Relaxed structures from a DFT study of a Ge vacancy near the interface of HfO2 on Ge(001)

They can include metastable forms and reference structures, such as a clean host or a free molecule. Learned potentials proposed many of the starting structures, and made any amorphous part.

A periodic cell (Ge87H4Hf37O86, charge +1, net moment 1 μB), relaxed in r2SCAN:
214
Lattice="11.3521 0 0 0 11.3521 0 -0.0988 -0.4446 27.7928" pbc="T T T"
Ge 0.314 2.4 0.466
Ge 8.135 5.47 0.527
Ge 5.847 7.891 0.515
Ge 11.059 8.71 0.477
Ge 2.618 0.024 0.622
Ge 5.067 3.162 0.646
Ge 3.265 4.934 0.625
Ge 8.765 11.248 0.678
Ge 9.776 6.972 1.707
Ge 7.045 9.741 1.719
Ge 1.414 4.046 1.931
Ge 4.156 6.826 1.924
Ge 4.16 1.328 1.96
Ge 6.89 4.029 2.021
Ge 1.268 9.839 1.978
Ge 10.053 1.347 2.074
Ge 11.237 5.538 3.175
Ge 5.613 11.158 3.215
Ge 2.727 8.333 3.272
Ge 8.427 8.361 3.265
Ge 8.44 2.683 3.36
Ge 2.716 2.622 3.455
Ge 5.583 5.527 3.452
Ge 11.312 11.192 3.517
Ge 7.021 1.193 4.713
Ge 9.854 4.156 4.724
Ge 1.306 6.891 4.691
Ge 4.167 9.772 4.686
Ge 4.152 4.072 4.813
Ge 7.012 6.987 4.771
Ge 9.812 9.739 4.779
Ge 1.353 1.251 4.913
Ge 11.262 8.311 6.143
Ge 5.603 2.628 6.154
Ge 11.237 2.708 6.204
Ge 2.703 5.479 6.179
Ge 8.434 5.559 6.163
Ge 5.555 8.378 6.161
Ge 2.791 11.152 6.224
Ge 8.402 11.168 6.184
Ge 4.201 1.246 7.63
Ge 9.821 1.256 7.602
Ge 7.01 4.092 7.551
Ge 4.104 6.944 7.564
Ge 9.851 6.935 7.609
Ge 1.315 9.729 7.585
Ge 6.972 9.778 7.597
Ge 1.318 4.068 7.658
Ge 5.534 5.498 8.939
Ge 8.428 2.711 9.007
Ge 11.273 5.53 9.029
Ge 2.666 8.293 9.033
Ge 8.435 8.4 8.987
Ge 11.213 11.126 9.001
Ge 5.597 11.189 9.049
Ge 2.742 2.604 9.084
Ge 6.998 6.917 10.293
Ge 7.021 1.302 10.429
Ge 9.885 4.093 10.443
Ge 4.143 9.715 10.38
Ge 1.31 1.094 10.483
Ge 4.128 4.141 10.451
Ge 1.155 7.016 10.523
Ge 9.868 9.704 10.508
Ge 8.427 5.598 11.742
Ge 5.591 8.305 11.719
Ge 8.498 -0.07 11.832
Ge -0.015 2.619 11.843
Ge 5.603 2.731 11.829
Ge 2.622 5.561 11.835
Ge 2.864 11.106 11.947
Ge 0.074 8.62 12.126
Ge 6.95 9.865 13.054
Ge 4.144 1.369 13.229
Ge 7.115 4.107 13.154
Ge 4.05 7.028 13.177
Ge 9.833 7.001 13.214
Ge 1.268 4.138 13.317
Ge 9.918 1.315 13.366
O 2.349 10.189 13.46
Ge 5.71 5.669 14.361
Ge 5.475 -0.201 14.489
Ge 9.011 3.291 14.52
Ge 10.699 5.099 14.458
Ge 8.085 8.288 14.481
Ge 3.092 8.925 14.475
Ge 2.616 2.6 14.718
O 6.606 7.223 14.789
Ge 0.197 0.236 15.151
O 4.356 9.969 15.359
H 6.329 0.438 15.604
O 1.444 1.536 15.668
O 2.067 8.393 15.793
H 11.098 5.369 15.901
O 5.8 5.239 16.114
O 3.619 2.83 16.153
O 8.651 3.048 16.249
O 3.159 5.586 16.247
O 7.858 8.822 16.195
O 8.354 6.005 16.664
O 10.771 0.066 16.752
Hf 6.507 7.193 16.913
O 4.618 7.938 17.249
Hf 2.292 7.009 17.299
Hf 7.55 4.218 17.445
O 2.231 10.766 17.364
O 8.252 0.467 17.53
O 4.437 0.677 17.5
O 5.864 3.044 17.541
Hf 4.129 4.381 17.504
Hf 4.19 9.918 17.622
Hf 2.549 1.421 17.725
O 10.259 8.7 17.738
O 0.452 6.097 17.768
O 6.219 10.27 17.861
Hf 6.378 1.14 18.031
Hf 8.322 9.829 18.021
O 2.222 3.428 18.08
Hf 9.821 6.754 18.081
Hf 0.47 10.117 18.191
O 5.981 5.706 18.438
Hf 9.895 1.469 18.457
O 7.795 7.766 18.542
O 0.616 1.097 18.722
O 1.992 8.52 18.723
O 10.558 3.52 18.777
O 3.036 5.745 18.795
O 8.094 2.629 18.894
O 8.504 5.209 18.971
Hf 0.926 4.458 19.142
O 9.935 10.791 19.158
O 4.128 9.957 19.643
O 2.96 1.197 19.803
O 4.359 3.731 19.846
O 5.87 0.907 19.926
Hf 6.963 6.486 19.988
O 10.287 6.753 19.985
O 7.705 10.153 20.003
O 0.936 10.361 20.077
Hf 9.106 3.837 20.414
O 6.062 8.168 20.561
O 10.05 1.701 20.655
O 1.266 3.051 20.677
Hf 2.52 9.139 20.738
Hf 1.133 1.01 20.834
Hf 3.509 5.438 20.762
O 1.353 5.59 20.846
Hf 5.825 10.259 20.791
Hf 4.51 2.073 20.912
Hf 9.355 10.405 21.148
O 7.959 5.356 21.309
O 3.438 7.366 21.251
O 5.455 5.769 21.456
O 10.546 4.498 21.658
Hf 10.949 6.754 21.861
O 9.444 8.582 21.914
O 0.913 8.346 22.021
O 8.13 3.017 22.083
O 4.19 9.551 22.105
O 2.049 10.87 22.09
O 10.885 -0.167 22.275
O 8.269 0.196 22.409
O 5.42 0.367 22.354
O 3.167 1.775 22.408
Hf 5.168 7.744 22.407
Hf 1.031 4.042 22.483
O 3.066 4.447 22.469
O 5.362 3.138 22.562
Hf 6.808 4.513 22.745
O 6.748 9.299 22.735
Hf 9.615 1.778 22.78
O 0.355 2.099 23.111
O 6.794 6.745 23.349
Hf 3.628 -0.088 23.384
O 0.764 5.84 23.445
O 9.569 6.468 23.388
Hf 0.654 9.837 23.391
Hf 8.374 8.178 23.703
Hf 6.745 -0.2 23.931
Hf 3.8 3.269 23.945
O 4.615 7.495 24.327
O 2.477 9.769 24.281
O 9.588 3.371 24.389
O 10.392 9.014 24.407
O 1.771 3.696 24.535
O 9.521 0.899 24.632
O 7.361 4.636 24.667
O 5.002 10.487 24.731
O 4.816 4.748 24.803
O 2.999 1.421 24.866
O 6.964 1.585 24.89
O 8.046 9.89 24.921
O 0.397 -0.178 25.046
Hf 1.007 1.757 25.095
Hf 9.327 5.373 25.061
Hf 6.069 6.296 25.299
Hf 1.441 5.705 25.407
O 8.126 7.026 25.485
Hf 3.643 8.814 25.628
Hf 9.846 10.527 25.623
Hf 8.548 2.297 25.792
O 2.202 7.466 25.788
O 10.992 5.672 26.101
O 11.017 2.317 26.595
O 5.229 7.79 26.662
O 2.525 4.763 26.834
O 8.627 4.092 26.922
O 8.625 0.487 26.997
H 5.428 2.313 27.028
H 0.27 7.888 26.957
O 3.306 9.942 27.233
O 1.47 0.821 27.576
O 6.667 5.997 27.568
O 9.884 9.665 27.592

A periodic cell (Ge87H4Hf37O86, charge +1, net moment 1 μB), relaxed in r2SCAN:
214
Lattice="11.3521 0 0 0 11.3521 0 -0.0988 -0.4446 27.7928" pbc="T T T"
Ge 0.302 2.467 0.461
Ge 8.143 5.518 0.52
Ge 5.85 7.938 0.513
Ge 11.055 8.768 0.453
Ge 2.624 0.094 0.578
Ge 5.069 3.231 0.645
Ge 3.266 4.999 0.66
Ge 8.75 11.294 0.678
Ge 9.779 7.028 1.685
Ge 7.038 9.79 1.716
Ge 4.157 1.385 1.936
Ge 1.406 4.101 1.935
Ge 4.162 6.893 1.937
Ge 1.265 9.918 1.939
Ge 6.892 4.093 2.017
Ge 10.053 1.393 2.064
Ge 11.231 5.603 3.161
Ge 2.725 8.419 3.248
Ge 8.43 8.409 3.25
Ge 5.603 11.215 3.196
Ge 8.443 2.741 3.342
Ge 2.713 2.668 3.441
Ge 5.587 5.585 3.451
Ge 11.316 11.246 3.505
Ge 7.013 1.254 4.682
Ge 9.847 4.221 4.706
Ge 1.295 6.978 4.655
Ge 4.168 9.837 4.68
Ge 4.145 4.127 4.791
Ge 7.021 7.041 4.763
Ge 9.811 9.793 4.758
Ge 1.353 1.306 4.904
Ge 5.607 2.693 6.129
Ge 2.697 5.565 6.12
Ge 5.567 8.436 6.147
Ge 11.248 8.368 6.133
Ge 8.39 11.227 6.143
Ge 11.231 2.775 6.176
Ge 8.43 5.612 6.16
Ge 2.792 11.214 6.219
Ge 7.003 4.146 7.549
Ge 4.112 6.99 7.524
Ge 4.217 1.317 7.61
Ge 9.789 1.323 7.552
Ge 1.306 4.178 7.59
Ge 9.832 6.992 7.61
Ge 1.308 9.784 7.564
Ge 6.989 9.836 7.582
Ge 11.188 -0.142 8.933
Ge 5.528 5.557 8.931
Ge 5.612 -0.104 9.026
Ge 2.755 2.749 8.983
Ge 8.415 2.756 9
Ge 11.252 5.577 9.014
Ge 2.681 8.336 8.981
Ge 8.423 8.454 9.008
Ge 1.299 1.264 10.292
Ge 6.945 6.988 10.32
Ge 4.116 9.794 10.324
Ge 7.036 1.331 10.443
Ge 9.861 4.142 10.443
Ge 4.136 4.195 10.453
Ge 1.189 7.043 10.467
Ge 9.896 9.779 10.487
Ge 8.398 5.657 11.742
Ge 5.512 8.396 11.743
Ge 2.577 11.097 11.707
Ge 0.003 2.667 11.795
Ge 5.536 2.697 11.825
Ge 2.623 5.619 11.843
Ge 8.511 -0.057 11.862
Ge 0.16 8.677 12.045
Ge 3.96 1.253 13.087
Ge 7.079 4.111 13.111
Ge 6.924 9.892 13.08
Ge 9.867 7.059 13.191
Ge 3.917 7.184 13.241
Ge 1.267 4.169 13.3
Ge 10.057 1.262 13.365
Ge 5.652 5.709 14.346
O 1.658 10.453 14.266
Ge 5.329 -0.217 14.425
Ge 10.679 5.11 14.426
Ge 9.014 3.257 14.48
Ge 8.096 8.306 14.476
Ge 2.616 2.588 14.664
Ge 2.714 9.062 14.678
O 6.64 7.207 14.769
Ge 0.38 0.143 14.987
O 4.206 9.983 15.346
H 6.133 0.512 15.523
O 1.461 1.491 15.634
H 11.084 5.369 15.868
O 1.865 8.319 16.022
O 3.591 2.825 16.118
O 5.812 5.221 16.085
O 8.593 3.026 16.192
O 7.902 8.78 16.208
O 3.162 5.589 16.332
O 11.014 10.861 16.436
O 8.385 5.949 16.676
Hf 6.53 7.161 16.894
O 4.731 7.983 17.224
Hf 7.504 4.177 17.4
Hf 2.147 6.886 17.412
O 2.337 10.683 17.428
O 8.376 0.431 17.533
O 4.499 0.682 17.464
O 5.828 3.016 17.527
Hf 4.119 4.348 17.545
Hf 2.575 1.373 17.624
Hf 4.309 9.933 17.611
O 0.377 5.942 17.827
O 10.263 8.536 17.845
O 6.312 10.303 17.842
Hf 6.457 1.123 18.021
Hf 8.398 9.769 18.03
O 2.247 3.357 18.117
Hf 0.536 9.958 18.123
Hf 9.761 6.626 18.159
O 5.897 5.678 18.422
O 0.607 1.09 18.577
Hf 9.905 1.432 18.593
O 7.781 7.706 18.562
O 1.905 8.369 18.835
O 8.025 2.599 18.864
O 10.494 3.484 18.88
O 2.946 5.655 18.888
O 8.381 5.143 18.98
O 10.035 10.693 19.104
Hf 0.91 4.337 19.204
O 4.168 9.891 19.632
O 3.052 1.172 19.72
O 5.912 0.866 19.906
O 4.379 3.717 19.9
Hf 6.894 6.424 19.981
O 7.758 10.125 19.995
O 1.063 10.391 20.004
O 10.217 6.471 20.102
Hf 8.983 3.789 20.438
O 9.829 1.527 20.618
O 6.057 8.129 20.565
O 1.241 2.961 20.724
Hf 2.55 9.106 20.743
Hf 1.379 0.931 20.791
Hf 3.471 5.381 20.835
Hf 5.876 10.222 20.794
Hf 4.574 2.034 20.917
O 1.219 5.487 20.928
Hf 9.4 10.505 21.136
O 7.909 5.325 21.335
O 3.404 7.311 21.308
O 5.415 5.736 21.49
O 10.406 3.941 21.856
Hf 10.99 6.81 21.898
O 9.51 8.647 21.903
O 0.923 8.359 22.044
O 7.981 2.955 22.087
O 4.218 9.527 22.102
O 2.093 10.792 22.086
O 10.948 -0.126 22.281
O 5.436 0.364 22.331
O 3.117 1.701 22.307
O 8.282 0.208 22.429
Hf 5.167 7.724 22.416
O 3.011 4.399 22.514
O 5.311 3.109 22.59
Hf 0.972 3.944 22.566
O 6.765 9.305 22.701
Hf 9.658 1.889 22.792
Hf 6.767 4.488 22.782
O 0.369 2.065 23.317
O 9.554 6.478 23.345
O 6.796 6.754 23.349
Hf 3.656 -0.105 23.377
Hf 0.637 9.877 23.415
O 0.667 5.762 23.467
Hf 8.382 8.21 23.657
Hf 6.78 -0.159 23.915
Hf 3.807 3.274 23.984
O 4.613 7.496 24.334
O 2.465 9.823 24.312
O 9.522 3.398 24.402
O 10.373 9.042 24.408
O 9.428 0.929 24.619
O 1.798 3.696 24.625
O 7.348 4.652 24.698
O 5.024 10.463 24.703
O 3.078 1.419 24.84
O 4.822 4.757 24.799
O 6.872 1.618 24.908
O 8.015 9.886 24.916
Hf 9.327 5.401 25.047
O 0.359 -0.164 25.092
Hf 1.08 1.731 25.219
Hf 6.085 6.327 25.306
Hf 1.423 5.715 25.43
O 8.132 7.049 25.463
Hf 3.647 8.833 25.615
Hf 9.797 10.569 25.614
O 2.184 7.491 25.727
Hf 8.472 2.333 25.784
O 10.971 5.706 26.121
O 10.99 2.362 26.598
O 5.225 7.823 26.661
O 8.62 4.125 26.928
O 2.52 4.859 26.879
H 0.262 7.955 26.929
O 8.581 0.523 26.995
H 5.417 2.395 27.019
O 3.302 9.979 27.212
O 1.512 0.938 27.516
O 6.672 6.047 27.566
O 9.862 9.713 27.585

A periodic cell (Ge87H4Hf37O86, charge +1, net moment 1 μB), relaxed in r2SCAN:
214
Lattice="11.3521 0 0 0 11.3521 0 -0.0988 -0.4446 27.7928" pbc="T T T"
Ge 0.285 2.463 0.463
Ge 8.134 5.516 0.517
Ge 5.845 7.93 0.517
Ge 11.059 8.755 0.462
Ge 2.607 0.102 0.575
Ge 5.061 3.221 0.637
Ge 3.26 4.987 0.662
Ge 8.756 11.273 0.683
Ge 9.777 7.02 1.687
Ge 7.036 9.777 1.717
Ge 4.151 1.378 1.933
Ge 1.401 4.092 1.936
Ge 4.162 6.877 1.937
Ge 1.264 9.914 1.943
Ge 6.888 4.08 2.008
Ge 10.049 1.381 2.068
Ge 11.228 5.595 3.162
Ge 2.727 8.407 3.243
Ge 5.597 11.204 3.192
Ge 8.438 2.733 3.34
Ge 8.428 8.398 3.252
Ge 2.708 2.657 3.442
Ge 5.59 5.57 3.453
Ge 11.313 11.238 3.513
Ge 7.008 1.241 4.676
Ge 9.849 4.211 4.703
Ge 1.302 6.965 4.653
Ge 4.171 9.815 4.677
Ge 4.148 4.109 4.792
Ge 7.028 7.026 4.765
Ge 9.808 9.782 4.762
Ge 1.351 1.297 4.911
Ge 5.605 2.669 6.133
Ge 2.703 5.548 6.12
Ge 5.576 8.421 6.147
Ge 11.253 8.355 6.126
Ge 8.382 11.216 6.144
Ge 11.23 2.772 6.18
Ge 8.439 5.597 6.165
Ge 2.792 11.192 6.21
Ge 9.776 1.324 7.545
Ge 7.004 4.132 7.543
Ge 4.125 6.971 7.519
Ge 4.216 1.274 7.604
Ge 1.319 4.159 7.598
Ge 9.855 6.981 7.61
Ge 1.302 9.772 7.561
Ge 6.991 9.824 7.591
Ge 11.184 -0.129 8.917
Ge 5.54 5.535 8.933
Ge 2.76 2.702 8.973
Ge 8.407 2.749 9.011
Ge 11.281 5.579 9.024
Ge 2.705 8.336 8.962
Ge 8.436 8.436 9.001
Ge 5.593 11.205 9.045
Ge 1.323 1.208 10.304
Ge 6.953 6.994 10.308
Ge 7.006 1.315 10.44
Ge 4.133 4.146 10.421
Ge 9.88 4.142 10.431
Ge 4.119 9.747 10.368
Ge 1.283 7.008 10.472
Ge 9.898 9.796 10.474
Ge 8.424 5.671 11.718
Ge 2.44 10.911 11.742
Ge 0.029 2.661 11.775
Ge 5.513 2.673 11.838
Ge 2.772 5.63 11.849
Ge 5.429 8.241 11.78
Ge 8.451 -0.087 11.866
Ge 0.228 8.705 11.969
Ge 3.824 1.228 13.049
Ge 6.821 9.851 13.039
Ge 7.052 4.158 13.1
Ge 1.281 4.217 13.232
Ge 9.895 7.124 13.172
Ge 9.914 1.391 13.31
Ge 3.796 7.219 13.443
Ge 5.616 5.725 14.287
Ge 5.252 -0.186 14.375
Ge 8.971 3.372 14.44
Ge 10.703 5.161 14.386
Ge 8.083 8.35 14.444
O 1.268 10.658 14.407
Ge 2.562 2.646 14.673
O 6.684 7.186 14.759
Ge 0.071 0.475 15.111
O 4.087 10.055 15.394
H 6.047 0.515 15.507
Ge 2.322 9.827 15.491
O 1.342 1.66 15.734
H 11.111 5.382 15.835
O 1.639 8.34 16.032
O 3.563 2.844 16.139
O 5.818 5.225 16.073
O 8.612 3.049 16.17
O 7.912 8.796 16.21
O 3.151 5.632 16.341
O 10.857 -0.232 16.623
O 8.403 5.962 16.672
Hf 6.557 7.15 16.846
O 4.78 8.027 17.209
O 2.264 10.649 17.155
Hf 7.508 4.184 17.362
Hf 2.106 6.902 17.406
O 4.456 0.686 17.515
O 5.823 3.031 17.52
Hf 4.143 4.41 17.53
O 8.345 0.446 17.566
Hf 2.559 1.473 17.65
Hf 4.427 9.935 17.682
O 0.363 5.959 17.838
O 6.337 10.328 17.84
O 10.272 8.565 17.869
Hf 6.449 1.168 18.041
Hf 8.403 9.78 18.028
O 2.259 3.402 18.147
Hf 9.741 6.632 18.161
Hf 0.457 9.975 18.171
O 5.88 5.698 18.412
O 0.657 1.092 18.62
Hf 9.915 1.433 18.562
O 7.794 7.717 18.557
O 8.025 2.609 18.845
O 1.942 8.429 18.801
O 10.501 3.48 18.862
O 2.94 5.7 18.889
O 8.374 5.147 18.96
O 10.031 10.706 19.143
Hf 0.893 4.367 19.222
O 3.048 1.19 19.721
O 4.178 9.925 19.656
O 5.915 0.88 19.925
O 4.381 3.73 19.91
Hf 6.882 6.441 19.965
O 7.75 10.13 19.991
O 1.086 10.398 19.992
O 10.219 6.452 20.097
Hf 8.982 3.796 20.422
O 9.827 1.549 20.603
O 6.053 8.147 20.564
O 1.244 2.979 20.727
Hf 1.371 0.953 20.81
Hf 3.467 5.388 20.834
Hf 2.556 9.11 20.758
Hf 5.897 10.244 20.848
Hf 4.568 2.049 20.933
O 1.22 5.504 20.934
Hf 9.373 10.51 21.162
O 7.903 5.339 21.311
O 3.401 7.321 21.309
O 5.409 5.749 21.486
O 10.405 3.966 21.843
Hf 10.979 6.808 21.903
O 9.5 8.645 21.9
O 0.916 8.363 22.025
O 7.976 2.971 22.07
O 4.219 9.536 22.111
O 2.095 10.794 22.082
O 10.953 -0.128 22.255
O 3.102 1.704 22.303
O 8.264 0.228 22.433
O 5.432 0.384 22.358
Hf 5.165 7.73 22.418
O 3.006 4.409 22.518
O 5.304 3.124 22.607
Hf 0.967 3.954 22.573
O 6.766 9.327 22.699
Hf 9.647 1.906 22.79
Hf 6.768 4.505 22.766
O 0.362 2.068 23.305
O 9.545 6.476 23.347
O 6.793 6.771 23.34
Hf 3.649 -0.097 23.392
Hf 0.637 9.877 23.409
O 0.664 5.773 23.466
Hf 8.376 8.207 23.664
Hf 6.776 -0.144 23.95
Hf 3.798 3.293 24.001
O 4.61 7.503 24.33
O 2.466 9.814 24.3
O 9.51 3.399 24.394
O 10.375 9.04 24.397
O 9.445 0.921 24.608
O 1.781 3.697 24.624
O 7.327 4.676 24.676
O 5.022 10.476 24.714
O 3.07 1.426 24.84
O 4.792 4.771 24.831
O 6.897 1.622 24.938
O 8.019 9.888 24.917
O 0.366 -0.168 25.078
Hf 9.308 5.399 25.056
Hf 1.068 1.73 25.226
Hf 6.074 6.334 25.311
Hf 1.413 5.714 25.441
O 8.125 7.058 25.461
Hf 3.637 8.83 25.626
Hf 9.806 10.561 25.617
O 2.179 7.488 25.729
Hf 8.515 2.315 25.811
O 10.956 5.704 26.117
O 10.955 2.348 26.592
O 5.215 7.826 26.664
O 8.61 4.131 26.907
O 2.494 4.851 26.884
H 0.271 7.946 26.939
O 8.598 0.505 26.992
H 5.401 2.387 27.008
O 3.275 9.992 27.194
O 1.498 0.947 27.495
O 6.666 6.044 27.55
O 9.869 9.7 27.578

A periodic cell (Ge87H4Hf37O86, charge +1, net moment 1 μB), relaxed in r2SCAN:
214
Lattice="11.3521 0 0 0 11.3521 0 -0.0988 -0.4446 27.7928" pbc="T T T"
Ge 0.353 2.414 0.501
Ge 8.182 5.502 0.548
Ge 5.89 7.923 0.509
Ge 11.129 8.745 0.489
Ge 2.662 0.041 0.644
Ge 5.153 3.197 0.648
Ge 3.335 4.963 0.574
Ge 8.814 11.268 0.691
Ge 9.849 7.008 1.706
Ge 7.104 9.77 1.724
Ge 4.23 1.359 1.946
Ge 1.486 4.093 1.904
Ge 4.21 6.856 1.92
Ge 6.959 4.065 2.049
Ge 1.33 9.874 2.012
Ge 10.099 1.376 2.093
Ge 11.328 5.593 3.167
Ge 5.693 11.21 3.214
Ge 2.811 8.378 3.285
Ge 8.511 8.405 3.262
Ge 2.804 2.683 3.434
Ge 8.517 2.728 3.385
Ge 5.658 5.579 3.455
Ge 0.03 11.249 3.538
Ge 7.094 1.242 4.726
Ge 9.954 4.216 4.723
Ge 1.389 6.95 4.696
Ge 4.271 9.819 4.695
Ge 4.235 4.122 4.809
Ge 7.113 7.033 4.769
Ge 9.887 9.79 4.788
Ge 1.45 1.316 4.907
Ge 0.005 8.381 6.147
Ge 5.694 2.695 6.16
Ge -0.003 2.788 6.202
Ge 2.817 5.558 6.166
Ge 8.543 5.62 6.173
Ge 5.689 8.436 6.17
Ge 2.897 11.216 6.215
Ge 8.48 11.221 6.194
Ge 4.317 1.296 7.632
Ge 9.911 1.33 7.565
Ge 1.45 4.163 7.64
Ge 7.106 4.165 7.555
Ge 4.247 7.001 7.555
Ge 9.96 7.012 7.625
Ge 1.431 9.79 7.579
Ge 7.088 9.825 7.648
Ge -0.006 -0.101 8.946
Ge 2.881 2.707 9.045
Ge 8.526 2.775 8.986
Ge 0.062 5.623 9.023
Ge 5.674 5.587 8.977
Ge 2.854 8.388 9.008
Ge 5.682 -0.129 9.085
Ge 8.565 8.45 9.062
Ge 1.457 1.211 10.393
Ge 7.14 1.346 10.414
Ge 9.981 4.201 10.373
Ge 7.079 7.026 10.406
Ge 4.291 4.185 10.456
Ge 1.41 7.072 10.491
Ge 10.048 9.841 10.498
Ge 4.16 9.852 10.476
Ge 0.087 2.732 11.719
Ge 5.685 2.687 11.841
Ge 8.612 5.676 11.772
Ge 5.679 8.487 11.833
Ge 8.609 -0.027 11.854
Ge 2.786 5.57 11.865
Ge 0.311 8.696 12.028
Ge 2.519 10.977 11.979
Ge 4.098 1.239 13.077
Ge 7.419 3.971 13.104
Ge 4.319 6.932 13.209
Ge 10.078 7.108 13.249
Ge 7.079 10.006 13.194
Ge 10.073 1.437 13.292
Ge 1.36 4.133 13.252
Ge 6.086 5.578 14.233
Ge 5.498 -0.057 14.53
Ge 10.926 5.188 14.503
Ge 8.343 8.406 14.492
Ge 2.778 2.631 14.578
O 6.985 7.163 14.647
Ge 9.262 3.342 14.697
Ge 0.358 0.39 14.959
O 4.433 10.193 15.36
H 6.309 0.813 15.545
Ge 3.719 7.525 15.509
O 1.682 1.459 15.608
O 3.831 3.432 15.682
H 0.047 5.462 15.919
O 5.952 5.259 15.997
O 11.058 10.766 16.194
O 3.099 6.011 16.295
O 2.518 8.52 16.343
O 8.128 8.797 16.256
O 8.825 3.037 16.41
O 8.503 5.939 16.712
O 4.976 8.025 16.709
Hf 6.788 7.111 16.779
O 11.199 7.987 17.13
Hf 3.985 9.963 17.347
O 4.208 0.708 17.353
Hf 4.089 4.459 17.438
O 8.001 0.588 17.497
O 5.756 3.103 17.51
Hf 7.515 4.181 17.496
Hf 1.643 7.002 17.578
O 2.031 10.655 17.63
Hf 6.119 1.154 17.942
Hf 2.275 1.29 17.924
O 2.349 3.356 17.857
O 0.159 5.674 17.994
O 6.048 10.304 18.032
Hf 0.179 9.811 18.07
Hf 8.104 9.922 18.119
O 0.334 1.54 18.315
O 5.758 5.728 18.321
Hf 9.753 6.841 18.294
Hf 9.644 1.665 18.543
O 7.59 7.774 18.518
O 9.858 10.987 18.669
O 2.781 5.681 18.773
O 7.943 2.783 19.024
O 8.218 5.315 18.998
O 1.622 8.343 19.02
O 10.356 3.591 19.051
Hf 0.923 4.142 19.128
O 9.819 8.755 19.081
O 3.943 9.822 19.471
O 5.642 0.953 19.836
O 4.18 3.752 19.849
O 2.732 1.1 19.885
Hf 6.693 6.47 19.939
O 7.716 10.291 20.087
O 0.529 10.448 20.066
O 10.074 6.266 20.185
Hf 9.031 4.175 20.531
O 5.951 8.206 20.525
Hf 5.666 10.261 20.572
O 10.055 1.353 20.67
O 1.143 2.916 20.745
Hf 2.405 9.168 20.747
O 1.215 5.421 20.832
Hf 3.325 5.464 20.768
Hf 4.362 2.091 20.92
Hf 9.634 10.24 20.851
Hf 0.896 0.91 21.074
O 3.301 7.4 21.265
O 7.728 5.486 21.375
O 5.278 5.804 21.459
O 10.423 4.408 21.947
Hf 10.891 6.71 21.942
O 9.446 8.524 21.911
O 0.837 8.312 22.009
O 4.154 9.592 21.997
O 8.076 3.075 22.075
O 1.965 10.805 22.107
O 5.36 0.353 22.254
O 10.828 -0.347 22.391
O 8.309 0.088 22.411
O 3.081 1.749 22.441
Hf 5.095 7.773 22.413
O 5.263 3.09 22.539
Hf 0.925 3.981 22.52
O 2.974 4.414 22.469
Hf 9.44 1.678 22.741
Hf 6.67 4.502 22.806
O 6.683 9.22 22.775
O 0.287 1.963 23.02
Hf 3.596 -0.114 23.376
O 9.517 6.454 23.425
O 6.706 6.726 23.367
O 0.773 5.857 23.464
Hf 0.614 9.708 23.473
Hf 8.335 8.19 23.668
Hf 6.74 -0.237 23.774
Hf 3.687 3.236 23.939
O 2.506 9.683 24.231
O 4.547 7.487 24.331
O 9.65 3.409 24.461
O 1.643 3.641 24.544
O 10.356 8.918 24.474
O 9.778 0.96 24.698
O 7.211 1.549 24.689
O 7.359 4.625 24.691
O 4.849 4.716 24.654
O 4.975 10.52 24.695
O 2.851 1.369 24.845
O 8.051 9.928 24.872
Hf 0.82 1.665 25.038
Hf 9.298 5.384 25.098
O 0.447 -0.338 25.15
Hf 6.051 6.299 25.282
Hf 1.416 5.704 25.41
O 8.061 7.042 25.483
Hf 3.627 8.807 25.641
Hf 9.828 10.493 25.628
Hf 8.648 2.305 25.8
O 2.165 7.472 25.825
O 10.987 5.694 26.137
O 10.999 2.303 26.654
O 5.235 7.788 26.663
O 2.654 4.77 26.754
O 8.63 0.467 26.997
H 5.546 2.357 27.035
O 8.641 4.108 26.951
H 0.376 7.942 26.982
O 3.324 9.954 27.246
O 1.479 0.813 27.642
O 6.7 6.016 27.61
O 9.922 9.671 27.616
